Computed values

r2SCAN+SOC run on GaBiTeSe [Cm] (remark: doubtful: it includes the strain energy of another functional's geometry) finished: mixing enthalpy with respect to R-3m GaBiTe2 and R-3m GaBiSe2 = 11.94 meV/atom